We ran DFT-r2SCAN on the point defect Cl_{N} in delta-HfN (1/27 substitution) (remark: doubtful) and found that its substitution energy is 5.43 eV.